Computed values

LiMg2InSe4 (space group Pmn21); r2SCAN+rVV10 with HSE06 band edges; p-type Fermi-level pinning energy relative to the valence band maximum 1.09 eV; n-type pinning energy below the conduction band minimum 0.62 eV
orthorhombic PtF4 (space group Fdd2, orthorhombic); r2SCAN with HSE06 band edges (remark: only lower bounds); p-type Fermi-level pinning energy relative to the valence band maximum -1.42 eV
monoclinic AgMg2InSe4 (space group Cm, monoclinic); r2SCAN+rVV10 with HSE06 band edges; p-type Fermi-level pinning energy relative to the valence band maximum 0.39 eV; n-type pinning energy below the conduction band minimum -0.03 eV
tetragonal CsBa2Ta3O10 (space group P4/mmm, tetragonal); r2SCAN with HSE06 band edges; p-type Fermi-level pinning energy relative to the valence band maximum 1.62 eV